compound, space group, theory, result
Fe2Pd8As, C2/m, r²SCAN, average Bader charge of Fe 0.83 e; average Bader charge of Pd -0.22 e; average Bader charge of As 0.14 e
Ni2RhCu5, Pbam, r²SCAN, volume per atom 11.5 A^3/atom
C6H16Cl4CoN2, C2/c, r2SCAN+rVV10, average Bader charge of N -1.11 e; average Bader charge of H 0.17 e; average Bader charge of Co 1.16 e; average Bader charge of C 0.17 e; average Bader charge of Cl -0.69 e
Ca2YAg3, Cmmm, r²SCAN, reflection dip wavelength λ_dip 630 nm; reflectance at the local minimum of the reflection spectrum 47 %
Li4CrF7, F-43m, r2SCAN+U shifted to the HSE06 gap, long-wavelength limit of the optical refractive index n∞ 1.38; optical dielectric constant 1.91; index of refraction at 589 nm 1.39; Abbe number Vd 78; direct absorption onset at α = 1 μm⁻¹ 8.13 eV; calculated onset energy in excess of the band gap Eg 2.45 eV
Mg4RhIrIn2, P-6m2, r²SCAN, calculated energy gap including spin-orbit interaction 0.00 eV
CsTlCo2Br8, P-1, r2SCAN+U+rVV10, largest local spin moment inside an integration sphere 2.78 Bohr magnetons
ordered Ba0.5Sr0.5Mg, Fm-3m, r²SCAN, interband imaginary permittivity ε″ at 0.5 eV 70; interband imaginary permittivity ε″ at 0.75 eV 29; interband imaginary permittivity ε″ at 1 eV 12; interband imaginary permittivity ε″ at 1.25 eV 11; interband imaginary permittivity ε″ at 1.5 eV 11; interband imaginary permittivity ε″ at 2 eV 13